Calculated properties

According to r2SCAN, Ca2CdH6 (Fm-3m) has a heat of formation of -0.23 eV per atom.